Calculated properties

Q: What does r2SCAN meta-GGA give for Ni5Te4 (I4/m)?
A: The NN Ni–Te separation is 2.57 Å.

Q: What does r2SCAN+rVV10 give for C6H10GdN3O11P2 (C2/c, No. 15)?
A: The NN O–H separation is 0.98 Å, the NN C–H separation is 1.09 Å, the NN O–N separation is 1.23 Å, the NN C–O separation is 1.24 Å, the NN C–N separation is 1.33 Å and the NN P–O separation is 1.50 Å.